Calculated properties

Cu₂ZnSiS₄ (space group Pc, No. 7) by HSE → computed electronic band gap 3.05 eV [experiment: Cu2ZnSiS4 (β): band gap = 3.2 eV (approximate value)]
NaMoO₂ (space group P-1, No. 2), temperature: 900, bands: hse06, carriers: electrons, doping: 19 by strained cells' stresses (r2SCAN) → longitudinal elastic constant supplied to AMSET 299 GPa
LaZnO2F (space group Pnma) by HSE → formation energy from the elements -2.83 eV/atom
famatinite Cu₃SbS₄ by r²SCAN → average 400–700 nm optical absorption per particle volume for a small spherical nanoparticle in water 9.3 μm² per μm³
ordered K₀.₅Na₀.₅AlSb₄ (space group Pm, No. 6), (102) surface plane by r2SCAN+rVV10 → surface energy 0.55 J m⁻²
Ca₆N₃IBr₂ (space group P-3m1, No. 164) by r²SCAN → volume 21.1 Å³/atom
LaCoGe (space group P-62m, No. 189) by r²SCAN (remark: the magnetic order is undecided) → maximum on-site magnetic moment 1.85 Bohr magnetons, saturation magnetisation μ_0M_s 0.00 T, abs(P(E_F)) 0.00 %, min(E_non-FM) − E_FM -55 meV per magnetic atom
Ca₂Ni₃O₈ (space group C2/m, No. 12) by r2SCAN+U+rVV10 → compression modulus 151 GPa